At the transition-state theory on r2SCAN+rVV10 level, Ne/1H-MoTe₂ (one Ne atom, pristine free-standing monolayer) (remark: not checked against measurements; rough, by a factor of ten or more; no tunnelling) shows a log10 k (through-sheet barrier-crossing rate k in s⁻¹ per opening, from gas at 1 bar, 25 °C) of -87.0, a log10 of the permeation rate prefactor (s⁻¹ per pore, from the gas phase at 1 bar, 25 °C) of 5.7, a log10 k (through-sheet barrier-crossing rate k in s⁻¹ per opening, from gas at 1 bar, 400 °C) of -35.1 and a log10 of the permeation rate prefactor (s⁻¹ per pore, from the gas phase at 1 bar, 400 °C) of 5.9.

According to PBEsol on HSE06 geometries, substitutional Nb on the Hf site neighboring substitutional Si on the Hf site in m-hafnium(IV) oxide (charge -1, spin 1, about C1 symmetry, nucleus: Si with 5 O at 1.69 to 1.86 Å, part of the defect, 3.26 Å from the atom with the most spin) (remark: the isotropic part lacks core polarization) has an isotropic part of the ²⁹Si hyperfine tensor of -70.4 MHz and an axial component b of the ²⁹Si hyperfine tensor (A∥ = a + 2b) of -1.37 MHz.

According to PBEsol on HSE06 geometries, Ga on Hf's site next to W on Hf's site in HfZrO4 (Pc) (polar orthorhombic phase, Hf and Zr in alternate (001) planes, charge -1, spin 1, about C1 symmetry, nucleus: Zr with 7 O at 2.02 to 2.31 Å, 3.41 Å from the atom with the most spin) has a ∫(ρ↑ − ρ↓) dV over the atom's Voronoi cell of 0.011 electrons.

At the optB88-vdW//rev-vdW-DF2 level, (CH3)3CNH2 adsorbed on Hf/N-terminated HfN(100) (remark: the same calculation in rev-vdW-DF2 missed its lab check) shows an E_ads (negative if bound) of -1.40 eV and an E_f [CH₄(g)/NH₃(g)/H₂(g) reference] of 1.20 eV.

According to CCSD(T)//ωB97X-D3(BJ), the gas-phase dissociative ionization e⁻ + InMe(OtBu) → In(OtBu)⁺ + CH3 + 2 e⁻ (remark: not checked against measurements) has a thermochemical threshold at 0 K of 8.89 eV.

At the PBEsol ΔSCF on HSE06 geometries level, an added N atom (bonded to 3 Hf at 2.01 to 2.09 Å; 1.0 Å into the amorphous HfO2 from the interface) at an O vacancy with added N (charge -1; 1.0 Å into the amorphous HfO2 from the interface) in a stack of HfO₂ on InGa₃Zn₂O₈ (both amorphous) (remark: atoms' shifts narrowly missed their lab check; one small model of the interface) shows a core-level N 1s binding energy (on a scale that puts the mean O 1s line of the amorphous HfO2 at 531 eV, calibrated to one measured line of each element) of 396.19 eV.

At the PBEsol on r2SCAN geometries level, the Ga PKA in cubic gallium(III) antimonide (F-43m) (E_recoil = 6.91 eV, single run, T = 0 K, N = 144 atoms, CN = 4 (Sb), PKA direction [0.34 0.92 -1], 49° off the PKA→Sb bond vector, impact parameter b = 1.1 Å to Ga 4.2 Å ahead) (remark: not checked against measurements) shows a maximum potential energy along the trajectory relative to the perfect crystal of 5.21 eV.

At the r2SCAN with a full core hole level, an O atom (neighbours Zn at 1.93 Å (which has 4 O), Zn at 1.98 Å (4 O), Zn at 1.99 Å (4 O), Zn at 2.00 Å (4 O)) in non-crystalline In–Ga–Zn oxide with [In]:[Ga]:[Zn] = 1:3:2 (pristine structure from quench run 7, 1 eV line broadening, absolute energy scale set by the measured peak of ZnO) (remark: such values missed their lab check; a learned potential made the glass) shows an oxygen K-edge XAS onset (0.25 Mb cross-section threshold) of 532.23 eV, an O K-edge absorption centroid position in the 528–548 eV window of 538.60 eV, an O K-edge XANES peak energy (peak 1 of 3) of 534.4 eV, an O K-edge absorption peak energy (2nd of 3 peaks) of 537.9 eV and an O K-edge XANES peak position (peak 3 of 3) of 542.9 eV.

According to r2SCAN, substitutional Ca on the Al site neighboring interstitial H in aluminium nitride (charge 0, Cs symmetry, local vibrational mode: the highest of 3, mainly a stretch of N-H) has a vibrational frequency in the harmonic approximation of 3372 cm^-1, a harmonic LVM frequency ω after D-for-H substitution at the defect of 2460 cm^-1 and a mode wavenumber in the harmonic approximation (one N 1.02 Å from the defect's H labelled as ¹⁵N rather than ¹⁴N) of 3365 cm^-1.

According to PBEsol, cubic equiatomic cobalt-iron (Pm-3m) (pure shear stress on the (112) plane in the [-1-11] direction) has a normal strain εn across the shear plane at γ = 1.4% of 0.3 %, a normal strain εn across the shear plane at γ = 3.5% of 0.7 %, a normal strain εn across the shear plane at γ = 7% of 1.4 %, a normal strain εn across the shear plane at γ = 10.5% of 2.1 %, a normal strain εn across the shear plane at γ = 14% of 2.9 % and a normal strain εn across the shear plane at γ = 17.5% of 3.6 %.

According to harmonic transition-state theory on optB88-vdW//rev-vdW-DF2, the reaction Al(C2H5)2(hfac)* → Al(C2H5)2* + hfac* on Al/Cu-terminated θ-CuAl2(101) (hfac: hexafluoroacetylacetonate) (remark: the same calculation in rev-vdW-DF2 missed its lab check on barriers; the path may rise further; only an estimate, as no saddle converged) has a log10 k_fwd (s⁻¹) at 200 °C of 2.9, a log10 k_fwd (s⁻¹) at 300 °C of 4.7, a log10 k_fwd (s⁻¹) at 400 °C of 5.9 and a log10 of the reactive sticking coefficient at 300 °C of 0.0.

According to PBEsol, amorphous Co65Ta35 (melt-quenched, begun with parallel moments) (remark: from only two cells; a learned potential made the glass) has a typical distance from Ta to the nearest atom of the same element of 2.90 angstrom, a typical Ta→Co NN distance of 2.41 angstrom and a typical distance from Co to the nearest atom of the same element of 2.34 angstrom.